Within HSE06, Cd2HgIn3Sb3S3 [Cm] is found to have a ΔE_mix vs. R3m CdInSbS and R3m HgInSbS of -1.589 meV per atom.